{"formula": "reaction Hdmap* → dmap* + H* on Al/Cu-terminated θ-CuAl2(101)", "case": "Hdmap: 1-dimethylamino-2-propanol, dmap: 1-dimethylamino-2-propoxide", "xc": "RPBE//rev-vdW-DF2", "remark": "not checked against measurements", "reaction energy with each species adsorbed separately [eV]": -0.78}
{"formula": "amorphous 2:2:1 indium-gallium-zinc oxide", "case": "O atom (of a hydroxyl; neighbours Zn at 2.08 Å (which has 4 O), Zn at 2.08 Å (5 O), In at 2.18 Å (5 O); H at 0.988 Å; 0.99 Å from the defect) at interstitial H (charge +1; as a hydroxyl; nearest metals Zn at 2.5 Å, Zn at 2.6 Å, Ga at 2.7 Å, In at 2.7 Å and In at 2.9 Å), spectral broadening 1 eV, measured ZnO peak used as the energy calibration standard", "xc": "LAK with a full core hole on r2SCAN geometries", "remark": "not checked against measurements; a learned potential made the glass", "O K-edge absorption intensity at the top of peak 1 of 3 (as a cross section) [Mb]": 1.24, "X-ray absorption cross-section σ at the 2nd of 3 O K-edge peaks [Mb]": 1.23, "O K-edge XANES peak cross-section (peak 3 of 3) [Mb]": 0.76}
{"formula": "AlAs", "case": "(Be_Al + V_As) complex, charge state 0, C_3v symmetry", "xc": "PBEsol at r2SCAN's lattice", "average Be–As bond length (3 bonds of the defect Be, 64-site supercell, single k-point) [angstrom]": 2.208}
{"formula": "an O vacancy holding two H in amorphous In-Ga-Zn oxide (In:Ga:Zn = 3:1:2)", "xc": "hybrid DFT (HSE06)", "remark": "a learned potential made the glass; not checked against measurements", "site-to-site standard deviation of the lowest H hopping barrier, metal-to-metal hops, q = 0 [eV]": 0.22}